According to rev-vdW-DF2, the (102) surface of NiSi [Pnma] (outer planes as cut: Ni/Si/Ni/Si2 at depths of 0.0/0.5/0.6/0.9 Å, axes: 5.2 × 3.4 × 5.6 Å) (remark: not checked against measurements) has a surface energy σ of 2.10 J/m2. At the optB88-vdW//rev-vdW-DF2 level, N2 dissociation (N2* → 2 N*) on Mo(110) with 5.3 preadsorbed CN per nm² (1.12 nm² cell) (remark: not checked against measurements; the layer rearranges into a higher form than its reference, and a lower one may exist) shows a reaction energy E_rxn, non-interacting separate adsorbates of -2.04 eV.